Computed values

At the SevenNet-l3i5 (machine-learned potential) level, germanium at the bismuth position in Ba$_2$Bi$_2$O$_2$Se$_3$ in #12 (1 in 6) shows a substitutional energy of 0.1 eV.
At the r2SCAN level, the (010) surface of In5N2P3 in Cm (7.8 Å film) shows an average nearest-neighbor distance ⟨d$_{NN}$⟩ of 2.239 Å, a height difference between the highest and lowest nuclei in the film of 6.825 Å and a minimum nearest-neighbour distance of 2.076 Å.